Computed values

* tetragonal In4N2PAs (I-4, no. 82), +3% biaxial strain parallel to (001), zero out-of-plane strain: r²SCAN ΔE vs. the undeformed cell 21.85 meV atom⁻¹, ⟨σ_∥⟩ (tension positive) 5.313 GPa